DFT results

| crystal | case | functional | remark | per-cell infrared absorption intensity for light polarized normal to the surface [km/mol] |
|---|---|---|---|---|
| clean Si(001)-2×1 | band of the antisymmetric Si-H stretch of SiH2 bonded to two Si (one mode per cell) at the reacting site after the step SiH2(g) → SiH2* (at the two atoms of one dimer (bare Si and bare Si)), 2.4 nm² cell | r2SCAN+rVV10 | not checked against measurements; this method's intensities are noisy on Si and Ge, and weak ones by twofold or more; the product may have lower forms | 0.0 |